According to r²SCAN, an oxygen-on-carbon substitution (site 2 of 4) in Ti<sub>2</sub>Hf<sub>5</sub>C<sub>7</sub> [P-1] (1 in 14) has a substitution energy of -4.3 eV.